Simulation summary

[DFT-r2SCAN] Co4ZnGa3 (space group P4/mmm), (110) surface, 4.0 Å film: net spin moment = 0.73 μB per atom
[DFT-r2SCAN] FeCo5Ni6 (space group Immm, No. 71): net spin moment = 1.37 μB per atom
[HISS] SrFeO6I(11-20) surface (space group P312, No. 149), 5.2 Å thick film (remark: not the ground state): net spin moment = 0.33 μB per atom
[DFT-r2SCAN] MnCo4Ni4, thin (100)-oriented layer, about 11 Å thick, orientation given in the ordered crystal's axes, with palladium in place of the outermost nickel: net spin moment = 1.53 μB per atom
[MS1] Ca3FeN3(001) surface (space group Cmcm, No. 63), 7.4 Å thick film: net spin moment = 0.43 μB per atom
[DFT-HSE06] MnRhCoSi(110) surface (space group F-43m, No. 216), 4.1 Å thick film: net spin moment = 1.51 μB per atom
[DFT-r2SCAN] B1 NdN(110) surface, 3.5 Å thick film: net spin moment = 1.50 μB per atom
[r2SCAN+rVV10] CaFePC (space group P4/nmm, No. 129): net spin moment = 0.32 μB per atom
[HSE12] Ti4In, thin (010)-oriented layer, ~8 Å slab cut parallel to {001} of the tetragonal parent structure, with Tl occupying the outermost In sites: net spin moment = 0.58 μB per atom
[DFT-PBEsol] MnAl3, thin (100)-oriented layer, thickness ≈ 9 Å: net spin moment = 0.18 μB per atom
[DFT (LDA)] PdNi4, thin (110)-oriented layer, around 9 Å thick, {100} surface in the parent cubic setting, substitutional Fe on the outermost Pd sites: net spin moment = 0.81 μB per atom
[DFT-r2SCAN] Ni(111) surface (space group Fm-3m, No. 225), 14.0 Å thick film: net spin moment = 0.75 μB per atom
[SOGGA11] NdSb2O4I (space group P4/mmm, No. 123): net spin moment = 0.37 μB per atom
[HSE12s] α-Sr2VO4(100) surface (space group I4/mmm, No. 139), 9.4 Å thick film: net spin moment = 0.14 μB per atom
[DFT (LDA)] VMnRuCo(110) surface (space group F-43m, No. 216), 8.2 Å thick film (remark: doubtful): net spin moment = 0.99 μB per atom
[HSE12] MgMn2F6 (space group R-3, No. 148): net spin moment = 1.11 μB per atom
[HSEsol] Cs2NaFeH6 (space group P-3m1), (11-20) surface, 6.2 Å film: net spin moment = 0.10 μB per atom
[r2SCAN+D3(BJ)] NaCuF3(100) surface (space group Pnma, No. 62), 8.3 Å thick film: net spin moment = 0.20 μB per atom
[DFT-PBEsol] TaMn2Si (space group Fm-3m): net spin moment = 0.23 μB per atom
[DFT-HSE06] RhNiCu2 (space group R-3m), (11-20) surface, 5.1 Å film: net spin moment = 0.51 μB per atom
[DFT-PBEsol] FePtPdNi (space group R3m): net spin moment = 1.03 μB per atom
[HSE12s] FeRh4AuGa2 (space group P4/mmm, No. 123) (remark: doubtful: it relaxed to a cell whose proportions differ from the given one's by over 8%): net spin moment = 0.67 μB per atom
[DFT-r2SCAN] MoFe2Pt3(110) surface (space group P4/mmm, No. 123), 3.8 Å thick film: net spin moment = 1.26 μB per atom
[DFT-HSE06] K2VBr6, thin (111)-oriented layer, thickness: approx. 12 Å, indexing: ordered cell: net spin moment = 0.11 μB per atom
[DFT (LDA)] RuRh2Co(110) surface (space group P4/mmm, No. 123), 7.5 Å thick film: net spin moment = 0.41 μB per atom
[DFT-HSE06] SrMnPdAs2(100) surface (space group I-4m2, No. 119), 8.3 Å thick film: net spin moment = 0.78 μB per atom
[DFT-PBEsol] CrNi5(10-10) surface (space group P-62m, No. 189), 14.7 Å thick film: net spin moment = 0.17 μB per atom
[DFT-PBEsol] Fe2Al(001) surface (space group I4_1/amd, No. 141), 22.3 Å thick film: net spin moment = 1.37 μB per atom
[HSE12s] Sc3CoCu2 (space group Cmmm): net spin moment = 0.08 μB per atom
[SCAN+rVV10] V3CrSe8 (space group R-3m), sheet, 1 layer: net spin moment = 0.45 μB per atom
[DFT-PBEsol] RuIr2Co2(10-10) surface (space group P-3m1, No. 164), 4.6 Å thick film: net spin moment = 0.74 μB per atom
[DFT-PBEsol] FeIr2Ni (space group I-4m2, No. 119): net spin moment = 0.63 μB per atom